DFT results

The (11-20) surface of SrSi2 (strontium disilicide) (P-3m1) was studied in DFT (PBE), where its work function equals 3.4 eV.
Within DFT (PBE), the (10-10) surface of ThSi2 (P6/mmm) is found to have a work function of 4.3 eV.